At the r2SCAN meta-GGA level, an O atom (bonded to 1 In, 1 Ga and 2 Zn; 3.43 Å from the defect) at an O vacancy (charge 0; the missing O was bonded to 2 Ga and 1 Zn; nearest metals Ga at 2.3 Å, Zn at 2.7 Å, Ga at 3.1 Å, Ga at 3.2 Å and Zn at 3.5 Å) in InGaZnO₄ in the amorphous state (remark: such values missed their lab check; a learned potential made the glass; includes a lasting rearrangement of the glass) shows a ¹⁷O quadrupole coupling C_Q (eQV_zz/h) of 2.97 MHz and an EFG tensor asymmetry of 0.29.